Calculated properties

Formula, Symmetry, Method, "n (λ = 589 nm, E at 25° to b)", 589 nm refractive index for polarization 32° off the c-axis, Refractive index n at 59° from [100] (λ = 589 nm)
Cs3PuS3, P-1, r²SCAN+rVV10 shifted to the HSE06 gap, 1.86, 1.90, 2.00